DFT results

Formula & Functional & Remark & Thermochemical onset at 0 K [eV] \\
\hline
gas-phase dissociative ionization e⁻ + In(NEtMe)3 → In(NEtMe)2 + NEtMe⁺ (rearranged) + 2 e⁻ & B2GP-PLYP-D3(BJ)//ωB97X-D3(BJ) & not checked against measurements & 7.52 \\